DFT results

Formula & Symmetry & System & Functional & Remark & Highest Γ-point phonon frequency [cm^-1] \\
\hline
GaAlNP & R3m & - & DFT-LDA & without LO-TO splitting & 678 \\
Zr2O & P-3m1 & - & DFT-LDA & without LO-TO splitting & 420 \\
VPb2I6 & C2/m & on the lattice of VSn2I6 & r2SCAN+rVV10 & without LO-TO splitting & 190 \\
Be3Zn3S5Se & P3m1 & -1% isotropic strain within the (0001) plane & GGA-PBEsol & without LO-TO splitting & 625 \\
Ga2PBi & P-4m2 & - & GGA-PBEsol & without LO-TO splitting & 303 \\
Cu2PS4 & I-42m & - & PET-OMat-S (machine-learned potential) & without LO-TO splitting & 491 \\
CaF2-type NiSi2 & - & +2.25% [110]/[001] shear strain & GGA-PBEsol & without LO-TO splitting & 339 \\
NbF4 & I4/mmm & +2% uniaxial strain along [100] & r2SCAN+rVV10 & without LO-TO splitting & 644 \\
MgCu4Tl & F-43m & - & WC & without LO-TO splitting & 321 \\
MoNi4 & I4/m & -1.5% isotropic strain within the (001) plane & GGA-PBEsol & without LO-TO splitting & 277 \\
Ga4As2BiP & I-4 & - & GGA-PBEsol & without LO-TO splitting & 325 \\
SrCd3O4 & Pm-3m & - & DFT-LDA & without LO-TO splitting & 474 \\
Nb6Cu3Ag & Amm2 & -0.75% isotropic strain within the (010) plane & PET-OMat-S (machine-learned potential) & without LO-TO splitting & 243 \\
LuInS2 & R3m & lattice fixed to that of LuInSe2 & r²SCAN & without LO-TO splitting & 263 \\
WPt5 & P-62m & pressurized to 3 GPa & EAM (force field) & without LO-TO splitting & 154 \\
Fe2PtPd & P4/mmm & +0.8% biaxial strain in the (001) plane & r²SCAN & without LO-TO splitting & 244 \\